Crystal	Symmetry	Case	Functional	Remark	Result	experiment
orthorhombic ZrS<sub>2</sub>	Pca2<sub>1</sub>, orthorhombic	-	GFN1-xTB (tight binding)	-	average volume per atom 20.4 A^3/atom	-
orthorhombic SrSnO<sub>3</sub>	Imma, orthorhombic	-	PBEsol	-	electron effective mass 0.35 mₑ	-
tetragonal Pb<sub>2</sub>CoHgO<sub>4</sub>	P4/mmm, tetragonal	-	PBEsol	-	theoretical density 9.466 g/cc; mean nearest-neighbour (NN) spacing 2.174 Å; unit cell dimension a 3.702 Å; unit-cell parameter c 9.444 Å; average of the 4 shortest interatomic distances from the Co site 1.851 Å	-
Sb2B3N5	Fmm2	-	PBE	doubtful: it includes the strain energy of another functional's geometry	heat of formation 0.10 eV per atom	-
tetragonal Pb<sub>2</sub>AlNbO<sub>6</sub>	P4/mmm, tetragonal	ε<sub>biax</sub> = +2% in the (001) plane	PBE	without LO-TO splitting	highest phonon wavenumber at q = 0 (without LO–TO splitting) 719 1/cm	-
hexagonal ZrNi<sub>6</sub>Si<sub>6</sub>	P6/mmm, hexagonal	-	LDA	-	mean density of states in a window of roughly ±0.4 eV centred on E<sub>F</sub> 0.564 states/eV per atom	-
Y2InN3	P-3m1	on the lattice of Sc2InN3	HSEsol	-	computed energy gap 2.00 eV	-
orthorhombic SiO<sub>2</sub>	Pna2<sub>1</sub>, orthorhombic	uniaxial ε_[001] = +1.6%, ε<sub>⊥</sub> = 0	HSE06@PBE	-	computed energy gap 7.48 eV	unstrained SiO2 (amorphous, fused silica): band gap = 9.0 eV (298 K)
tetragonal TaNbPt<sub>6</sub>	P4/mmm, tetragonal	-	PBEsol	-	mean density of states in a window of roughly ±0.2 eV centred on E<sub>F</sub> 1.293 states/eV per atom	-
trigonal WMo<sub>3</sub>N<sub>4</sub>	P3m1, trigonal	P3m1 configuration, 12% heteroatomic pairs	PET-OMat-S (machine-learned potential)	-	arithmetic mean of the Voigt and Reuss shear moduli 205.2 GPa; aggregate Young's modulus Y (VRH) 516.7 GPa; ΔE relative to the P-6m2 configuration -23.67 meV/atom	-
hexagonal Ru<sub>5</sub>Pt<sub>3</sub>	P-6m2, hexagonal	ε<sub>biax</sub> = -2% in the (0001) plane	MACE-MPA-0 (machine-learned potential)	-	average volume per atom 14.2 A^3/atom	-
rhombohedral SnSi<sub>4</sub>CGe<sub>4</sub>	R3m, rhombohedral	at p = 9 GPa	PBE	-	mean density of states in a window of roughly ±0.2 eV centred on E<sub>F</sub> 0.114 states/eV per atom	-
orthorhombic MoZr<sub>4</sub>N<sub>5</sub>	Immm, orthorhombic	-	SCAN	-	mean density of states in a window of roughly ±0.2 eV centred on E<sub>F</sub> 0.409 states/eV per atom	-
rhombohedral MgCdHfGeO<sub>6</sub>	R3, rhombohedral	-	mBJ	-	electron effective mass 0.42 mₑ	-
orthorhombic NaAuO	Cmme, orthorhombic	-	PBEsol	doubtful	harmonic mean of the directional hole effective masses 1.480 mₑ	-
tetragonal AuSbF<sub>2</sub>Br<sub>2</sub>	P4mm, tetragonal	-	PBE+D3	doubtful: it includes the strain energy of another functional's geometry	heat of formation -1.11 eV per atom	-